We ran rMS-RPBEl on neutral Ca on the Si site (CaSi) (site 2 of 3) in Ca2RuPt3Si4 [P-4m2] (40-atom simulation cell) and found that its density of states within about 0.4 eV of the Fermi energy is 0.363 states/eV per atom.

We ran GGA-PBEsol on a neutral missing Sc atom (VSc) (18-fold site) in Sc2Co12P7 [P-6] (42-atom simulation cell) (remark: doubtful: the average over energy may be far from the value at the Fermi level itself, and can even change the other way) and found that its density of states within about 0.4 eV of the Fermi energy is 0.705 states/eV per atom and its spin polarization around the Fermi energy is -0.90 %.

We ran rVV10 on SnMoTe4 [P-6m2] (remark: doubtful) and found that its density of states within about 0.4 eV of the Fermi energy is 0.433 states/eV per atom.

We ran HSE on P substituting for C in Sc2ZrAlC [P4/mmm] (1 in 6) and found that its density of states within about 0.4 eV of the Fermi energy is 0.340 states/eV per atom.

We ran r²SCAN+rVV10 on Ni replacing Pd (NiPd) (site 1 of 3) in Pd3CuSe6 [R3] (1/12 substitution) and found that its density of states within about 0.4 eV of the Fermi energy is 0.421 states/eV per atom.

When Au substituting for Ge in beta-MoGe2 [I4/mmm] (1 in 18) is calculated with optB88-vdW, the density of states within about 0.4 eV of the Fermi energy is 0.392 states/eV per atom.

We ran r²SCAN on a neutral missing Nb atom (VNb) (next to 1 Al, 12 Fe and 3 Ta) in TaNb2Fe8Al [P3m1] (36-atom simulation cell) and found that its density of states within about 0.4 eV of the Fermi energy is 0.700 states/eV per atom, its spin polarization around the Fermi energy is 7.51 %, its total spin moment per cell is 46.57 μB and its max. atomic spin moment m_s is 2.471 μB.

When Zr4AlFe15Au4 [R3m] is calculated with HSE, the density of states within about 0.4 eV of the Fermi energy is 0.431 states/eV per atom, the spin polarization around the Fermi energy is -22.43 % and the max. atomic spin moment m_s is 3.030 μB.

When Sc substituting for Hf in Hf2Mn3Ga [R-3m] (1 in 8) is calculated with GGA-PBEsol, the density of states within about 0.4 eV of the Fermi energy is 1.068 states/eV per atom.

We ran r²SCAN+SOC on neutral Pd on the Bi site (PdBi) in ZrPd6Bi [P4/mmm] (32-atom simulation cell) and found that its density of states within about 0.4 eV of the Fermi energy is 0.414 states/eV per atom.

When Mn6ZnGeN2 [P4/mmm] is calculated with GGA-PBEsol, the density of states within about 0.4 eV of the Fermi energy is 0.783 states/eV per atom, the spin polarization around the Fermi energy is -14.52 % and the max. atomic spin moment m_s is 1.357 μB.

When La replacing Ba (LaBa) in BaPt2Ga2 [I4/mmm] (1/5 substitution) is calculated with vdW-DF, the density of states within about 0.4 eV of the Fermi energy is 0.558 states/eV per atom.

When neutral C on the S site (CS) in Y2CS [R-3m] (28-atom simulation cell) is calculated with GGA-PBEsol, the density of states within about 0.4 eV of the Fermi energy is 0.482 states/eV per atom.

We ran r²SCAN+rVV10 on Zn replacing In (ZnIn) (site 2 of 4) in Ni6CuIn5 [P-6m2] (1/15 substitution) and found that its density of states within about 0.4 eV of the Fermi energy is 0.532 states/eV per atom.

We ran GGA-PBEsol on HfRh6Si4 [P-6m2] and found that its density of states within about 0.4 eV of the Fermi energy is 0.404 states/eV per atom.

We ran OFR2 on Zn replacing Al (ZnAl) in SrNi3Al2 [P6/mmm] (1/12 substitution) and found that its density of states within about 0.4 eV of the Fermi energy is 0.456 states/eV per atom.

We ran rev-vdW-DF2 on Bi replacing Zr (BiZr) (site 2 of 3) in Zr3S2Te4 [P3m1] (1/12 substitution) and found that its density of states within about 0.4 eV of the Fermi energy is 0.304 states/eV per atom.

We ran HSE on ScZrAuZn [P4mm] and found that its density of states within about 0.4 eV of the Fermi energy is 0.676 states/eV per atom.

When neutral Nb on the Hf site (NbHf) in HfNbN2 [Pbcm] (32-atom simulation cell) is calculated with GGA-PBEsol, the density of states within about 0.4 eV of the Fermi energy is 0.313 states/eV per atom.

When neutral C on the Si site (CSi) (site 4 of 5) in Ge2Si5C [P3m1] (32-atom simulation cell) is calculated with BEEF-vdW, the density of states within about 0.4 eV of the Fermi energy is 0.084 states/eV per atom.

When Ge replacing Al (GeAl) in Nb6PtAl [Pm-3] (1/4 substitution) is calculated with OFR2, the density of states within about 0.4 eV of the Fermi energy is 1.166 states/eV per atom.

We ran DFT-LDA on As substituting for Se (site 3 of 4) in CsTi5Se8 [C2/m] (1 in 16) and found that its density of states within about 0.4 eV of the Fermi energy is 0.688 states/eV per atom.

We ran mBEEF on Ir replacing Co (IrCo) (next to 8 Fe and 4 Pt) in Fe6Co3Pt4Ni3 [Cmmm] (1/6 substitution) and found that its density of states within about 0.4 eV of the Fermi energy is 0.619 states/eV per atom, its spin polarization around the Fermi energy is -53.06 %, its total spin moment per cell is 54.99 μB and its max. atomic spin moment m_s is 3.195 μB.

We ran HSE on Si substituting for Ru in RuO2 [Pa-3] (1 in 8) and found that its density of states within about 0.4 eV of the Fermi energy is 0.318 states/eV per atom.